Computed values

With DFT-HSE06, we obtain for monoclinic CoPdNi₃(010) surface (Cm) (t_film = 7.6 Å) (remark: doubtful: the cells may be in different spin or electronic states, so their differences needn't come from the stated change) a DOS within ~0.2 eV of EF of 0.200 states/eV per atom, a DOS spin polarization near EF of 12.21 % and a maximum site-projected spin moment of 2.424 Bohr magnetons.
Calculations on tetragonal PdAuIn₂(110) surface (P4/mmm) (t_film = 7.0 Å) with BEEF-vdW (remark: doubtful: the k-mesh, or the interpolation on it, may be too coarse) yield a DOS within ~0.2 eV of EF of 0.410 states/eV per atom.
Calculations on hexagonal Mg₂RhSi(101̄0) surface (P6₃/mmc) (t_film = 7.2 Å) with DFT-HSE06 yield a DOS within ~0.2 eV of EF of 0.410 states/eV per atom.
With DFT-r2SCAN, we obtain for the (100) surface of Mn4Co3Ni (I4/mmm) (6.0 Å film) a DOS within ~0.2 eV of EF of 0.485 states/eV per atom and a maximum site-projected spin moment of 3.769 Bohr magnetons.
Calculations on monoclinic Fe₅C₂(001) surface (C2/c) (t_film = 7.3 Å) with DFT-HSE06 yield a DOS within ~0.2 eV of EF of 0.199 states/eV per atom, a DOS spin polarization near EF of -60.97 % and a maximum site-projected spin moment of 3.005 Bohr magnetons.
Calculations on trigonal Zr₃VIn₂C₂(112̄0) surface (P3m1) (t_film = 4.9 Å) with DFT-PBEsol yield a DOS within ~0.2 eV of EF of 0.747 states/eV per atom.
Calculations on monoclinic PdAgF₄(100) surface (C2/m) (t_film = 3.6 Å) with DFT-r2SCAN yield a DOS within ~0.2 eV of EF of 0.246 states/eV per atom.
Calculations on tetragonal Ir₄Co (I4/m) with DFT-PBEsol yield a DOS within ~0.2 eV of EF of 1.101 states/eV per atom, a DOS spin polarization near EF of 0.66 %, a Hill-averaged shear modulus GH of 210.7 GPa, an aggregate Young's modulus Y (VRH) of 523.9 GPa, a C11 of 592.0 GPa and a C12 of 212.2 GPa.
Calculations on tetragonal TiMnRh₂(110) surface (P4/mmm) (t_film = 8.7 Å) with DFT-r2SCAN yield a DOS within ~0.2 eV of EF of 0.592 states/eV per atom, a DOS spin polarization near EF of 9.27 % and a maximum site-projected spin moment of 4.109 Bohr magnetons.
With BLYP, we obtain for a (11-20) film of CuIrS2 (about 14 Å thick (on the ordered crystal's own axes), with Ti for the outermost Ir) a DOS within ~0.2 eV of EF of 0.384 states/eV per atom.
With r²SCAN+SOC, we obtain for rhombohedral LaZnAsN(112̄0) surface (R3m) (t_film = 5.9 Å) a DOS within ~0.2 eV of EF of 0.796 states/eV per atom.
Calculations on tetragonal Ca₂ScPd₃ (P4/mmm) with DFT-HSE06 yield a DOS within ~0.2 eV of EF of 0.438 states/eV per atom.
Calculations on orthorhombic Ca₂YAu₂AgIn₃(010) surface (Amm2) (t_film = 6.8 Å) with AM05 yield a DOS within ~0.2 eV of EF of 0.722 states/eV per atom.
Calculations on monoclinic La₃Rh₂In₃(010) surface (C2/m) (t_film = 4.8 Å) with DFT-r2SCAN yield a DOS within ~0.2 eV of EF of 0.901 states/eV per atom.
Calculations on cubic MgLaCuZn(110) surface (F4̄3m) (t_film = 7.3 Å) with MS-PBEl yield a DOS within ~0.2 eV of EF of 0.845 states/eV per atom.
Calculations on an isolated sheet of tetragonal UNI (P4/nmm) (2L) with rVV10+SOC (remark: doubtful) yield a DOS within ~0.2 eV of EF of 0.984 states/eV per atom.
Calculations on tetragonal ScZr₂Ni₂(100) surface (P4/mbm) (t_film = 7.3 Å) with r²SCAN+rVV10 yield a DOS within ~0.2 eV of EF of 0.965 states/eV per atom.
Calculations on the (10-11) surface of Ni4Zn (R-3m) (4.3 Å film) with PBEsol+SOC yield a DOS within ~0.2 eV of EF of 1.673 states/eV per atom, a maximum site-projected spin moment of 0.762 Bohr magnetons and a maximum absolute local orbital moment of 0.090 Bohr magnetons.
With DFT-HSE06, we obtain for a (100) slab of Fe₃Ir (~8 Å thick ({0001} of the parent hexagonal lattice)) a DOS within ~0.2 eV of EF of 0.375 states/eV per atom, a DOS spin polarization near EF of -40.42 % and a maximum site-projected spin moment of 3.323 Bohr magnetons.
With DFT-r2SCAN, we obtain for tetragonal Sc₅Ag₄Zn (P4/mmm) a DOS within ~0.2 eV of EF of 0.711 states/eV per atom.
Calculations on the (110) surface of Mn5ZnGa4 (P4/mmm) (7.6 Å film) with DFT-PBEsol yield a DOS within ~0.2 eV of EF of 0.712 states/eV per atom, a DOS spin polarization near EF of -7.68 % and a maximum site-projected spin moment of 3.120 Bohr magnetons.
With DFT-PBEsol, we obtain for tetragonal Zr₂TaGe₂(101) surface (P4/mbm) (t_film = 9.9 Å) a DOS within ~0.2 eV of EF of 0.655 states/eV per atom.
With DFT-HSE06, we obtain for Ru4RhAl5 (P4/mmm) a DOS within ~0.2 eV of EF of 0.518 states/eV per atom.
With DFT-r2SCAN, we obtain for rhombohedral Nb₂W₅(0001) surface (R3̄m) (t_film = 6.4 Å) a DOS within ~0.2 eV of EF of 0.988 states/eV per atom.
Calculations on cubic CuSn₂(311) surface (Fm3̄m) (t_film = 9.6 Å) with DFT (LDA) yield a DOS within ~0.2 eV of EF of 0.443 states/eV per atom.
Calculations on the (0001) surface of NbMo6 (R-3m) (12.7 Å film) with DFT-r2SCAN yield a DOS within ~0.2 eV of EF of 0.886 states/eV per atom.
With DFT-r2SCAN, we obtain for tetragonal ScRhAu₂(100) surface (I4/mmm) (t_film = 3.9 Å) (remark: doubtful) a DOS within ~0.2 eV of EF of 0.439 states/eV per atom.
With HLE17, we obtain for tetragonal Hf₂Co₂Au (P4/mbm) a DOS within ~0.2 eV of EF of 0.886 states/eV per atom.
With DFT (LDA), we obtain for tetragonal Au₂Ag(001) surface (I4/mmm) (t_film = 12.3 Å) (remark: doubtful: the k-mesh, or the interpolation on it, may be too coarse) a DOS within ~0.2 eV of EF of 0.306 states/eV per atom.
Calculations on a (111) slab of Ti₃Te (about 7 Å thick, with tin in place of the outermost titanium) with DFT-HSE06 yield a DOS within ~0.2 eV of EF of 0.645 states/eV per atom.
Calculations on a (010) film of Sc6Zn5Sn (about 7 Å thick ({110} on the underlying cubic axes)) with DFT-PBEsol yield a DOS within ~0.2 eV of EF of 0.992 states/eV per atom.
With BEEF-vdW, we obtain for a sheet of Hf3VS4Se4 (Pm) (2 layers) a DOS within ~0.2 eV of EF of 0.382 states/eV per atom, a DOS spin polarization near EF of 89.45 % and a maximum site-projected spin moment of 1.204 Bohr magnetons.